orthorhombic Be₂ZnRb₂Te₄ [Ibam]
functional: r2SCAN+rVV10
weighted surface energy γ̄ (Wulff shape): 0.32 J m⁻²
equilibrium crystal shape (ECS) flatness: 1.02
elongation of the equilibrium crystal shape: 1.11
degree of sphericity of the equilibrium crystal habit: 0.93
formation energy of a 5 nm nanoparticle: -0.681 eV atom⁻¹